{"compound": "LiC2HO2(010) slab", "space_group": "P-1", "system": "d_slab = 4.7 Å", "method": "HSE06", "distance between the film's outermost nuclei [Å]": 2.975, "shortest distance between two atoms [Å]": 1.082}
{"compound": "barium magnesium hydride (BaMgH4)", "space_group": "Cmcm", "system": "(110) facet, d_slab = 11.8 Å", "method": "HSE06", "distance between the film's outermost nuclei [Å]": 10.98, "shortest distance between two atoms [Å]": 1.856}
{"compound": "lanthanum iridium tin germanide (La3IrSn3Ge2)", "space_group": "P-62m", "system": "(10-10) facet, d_slab = 19.8 Å", "method": "r2SCAN", "remark": "doubtful: the cells may differ in a second way, such as a distortion that only some of them made, so their differences needn't come from the stated change", "distance between the film's outermost nuclei [Å]": 18.40}
{"compound": "Ba4N2HBr(11-20) slab", "space_group": "R-3m", "system": "d_slab = 6.0 Å", "method": "r2SCAN", "distance between the film's outermost nuclei [Å]": 5.051, "shortest distance between two atoms [Å]": 2.328}
{"compound": "H2InPO5(001) slab", "space_group": "P-1", "system": "d_slab = 13.0 Å", "method": "HSE06", "distance between the film's outermost nuclei [Å]": 11.86, "shortest distance between two atoms [Å]": 0.974}
{"compound": "HgC4N2H4Br2(100) slab", "space_group": "C2/m", "system": "d_slab = 11.9 Å", "method": "r2SCAN", "distance between the film's outermost nuclei [Å]": 10.29, "shortest distance between two atoms [Å]": 1.083}
{"compound": "zirconium nickel silicide (ZrNiSi)", "space_group": "P6_3mc", "system": "(11-20) facet, d_slab = 6.0 Å", "method": "PBEsol", "distance between the film's outermost nuclei [Å]": 4.096}
{"compound": "Ca3MgIn4", "space_group": "P4/mmm", "system": "(110) surface, 10.5 Å film", "method": "r2SCAN", "remark": "doubtful: the cells may differ in a second way, such as a distortion that only some of them made, so their differences needn't come from the stated change", "distance between the film's outermost nuclei [Å]": 8.805}
{"compound": "ytterbium nickel carbide (YbNiC2)", "space_group": "Amm2", "system": "(010) facet, d_slab = 4.5 Å", "method": "PBEsol", "remark": "doubtful", "distance between the film's outermost nuclei [Å]": 3.141, "shortest distance between two atoms [Å]": 1.337}
{"compound": "Ti2CuH2", "space_group": "I4/mmm", "system": "(100) surface, 4.7 Å film", "method": "r2SCAN", "distance between the film's outermost nuclei [Å]": 3.558, "shortest distance between two atoms [Å]": 1.840}
{"compound": "magnesium manganese fluoride (MgMn2F6)", "space_group": "R-3", "system": "(0001) facet, d_slab = 15.2 Å", "method": "r2SCAN", "remark": "doubtful: the cell's symmetry or starting geometry may have kept it from a lower structure", "distance between the film's outermost nuclei [Å]": 11.06}
{"compound": "SrAl2H2", "space_group": "P-3m1", "system": "(11-20) surface, 9.0 Å film", "method": "PBEsol", "distance between the film's outermost nuclei [Å]": 6.885, "shortest distance between two atoms [Å]": 1.719}
{"compound": "potassium copper cobalt hydride (K2CuCoH6)", "space_group": "P-3m1", "system": "(11-20) facet, d_slab = 5.6 Å", "method": "HSE06", "distance between the film's outermost nuclei [Å]": 4.348, "shortest distance between two atoms [Å]": 1.565}
{"compound": "AcHO2(100) slab", "space_group": "P2_1", "system": "d_slab = 12.7 Å", "method": "HSE06", "distance between the film's outermost nuclei [Å]": 12.67, "shortest distance between two atoms [Å]": 0.959}
{"compound": "SrHOCl", "space_group": "P63mc", "system": "(11-20) surface, 4.1 Å film", "method": "HSE06", "distance between the film's outermost nuclei [Å]": 3.181, "shortest distance between two atoms [Å]": 0.957}
{"compound": "lithium hexahydridoplatinate(IV) (Li2PtH6)", "space_group": "Fm-3m", "system": "(111) facet, d_slab = 11.4 Å", "method": "HSE06", "distance between the film's outermost nuclei [Å]": 9.677, "shortest distance between two atoms [Å]": 1.623}
{"compound": "barium palladium aluminum antimonide (Ba2Pd6AlSb)", "space_group": "R-3m", "system": "(11-20) facet, d_slab = 13.7 Å", "method": "r2SCAN", "remark": "doubtful: the cells may differ in a second way, such as a distortion that only some of them made, so their differences needn't come from the stated change", "distance between the film's outermost nuclei [Å]": 12.59}
{"compound": "BaH2TeO2F4", "space_group": "Pmn21", "system": "(100) surface, 8.2 Å film", "method": "HSE06", "distance between the film's outermost nuclei [Å]": 7.725, "shortest distance between two atoms [Å]": 0.962}
{"compound": "CaZnSbH", "space_group": "R3m", "system": "(11-20) surface, 6.4 Å film", "method": "HSE06", "distance between the film's outermost nuclei [Å]": 4.873, "shortest distance between two atoms [Å]": 1.662}
{"compound": "ordered Cs0.5Rb0.5HCl2(100) slab", "space_group": "I422", "system": "d_slab = 10.7 Å", "method": "HSE06", "distance between the film's outermost nuclei [Å]": 9.484, "shortest distance between two atoms [Å]": 1.396}
{"compound": "Cs2PbSbH(010) slab", "space_group": "P2_1/m", "system": "d_slab = 13.9 Å", "method": "r2SCAN", "distance between the film's outermost nuclei [Å]": 12.73, "shortest distance between two atoms [Å]": 1.916}
{"compound": "KHBr2(11-20) slab", "space_group": "P6_3/mmc", "system": "d_slab = 12.8 Å", "method": "HSE06", "distance between the film's outermost nuclei [Å]": 10.34, "shortest distance between two atoms [Å]": 1.690}
{"compound": "BaGaGeH(11-20) slab", "space_group": "P3m1", "system": "d_slab = 4.3 Å", "method": "HSE06", "distance between the film's outermost nuclei [Å]": 4.454, "shortest distance between two atoms [Å]": 1.652}
{"compound": "YZrHCl(11-20) slab", "space_group": "R3m", "system": "d_slab = 7.0 Å", "method": "PBEsol", "distance between the film's outermost nuclei [Å]": 5.715, "shortest distance between two atoms [Å]": 2.002}